Simulation summary

At the HSE06-D3(BJ)//r2SCAN+rVV10 level, the etch step Cl2(g) → Cl (on the site's neighbour Ge) + Cl (on the site's own Si), with the surface's Si-Ge parted (the first reaction of Cl2 near the Si-Si back bond of (*Ge)(*GeH)(*Si)SiH) on Si₀.₅Ge₀.₅(100)(2×1) with two H per dimer (one on each atom) (at a site with one Si that starts bonded to H at 1.49, Si at 2.36, Ge at 2.40 and Ge at 2.45 Å, 1.22 nm² cell) (remark: not checked against measurements; one random arrangement of the alloy) shows a reactant adsorption energy (negative if bound) of -0.26 eV and a relative energy of the product (separated reactants = 0) of -3.25 eV.
According to r2SCAN, an O atom (bonded to 1 In, 1 Ga and 1 Zn; 3.84 Å from the defect) at an O vacancy with one H 2.1 Å away (charge -1; as H on metal; the missing O was bonded to 1 Ga and 2 Zn; the metals nearest to the vacant site are Ga at 1.5 Å, Zn at 1.6 Å, Zn at 1.9 Å, Ga at 3.3 Å and Zn at 3.4 Å) in a-InGaZnO (In:Ga:Zn = 1:1:4) (remark: such values missed their lab check; a learned potential made the glass; it may ionize in a larger cell; metals trap two of the electrons, and in HSE06 such forms are almost never as stable as charge +1) has a ¹⁷O quadrupolar coupling constant C_Q of 5.23 MHz and an asymmetry parameter of the nuclear quadrupole interaction of 0.38.